First-principles data

Crystal; Space group; System; Theory; Calculated band gap [eV]
AuCdTi₄; No. 123; 1 + 1 superlattice; r2SCAN+rVV10; 0.0
MoN₂Nb; No. 194; -; vdW-DF; 0.0